Computed values

[r2SCAN+rVV10] one adsorbed palladium atom at a step with a triangular microfacet (B type) on the (111) surface of gold: minimum Au distance at the step's foot = 2.59 Å, Bader charge at the foot of the step = 0.06 e, Hirshfeld local magnetic moment magnitude at the bottom of the step = 0.00 Bohr magnetons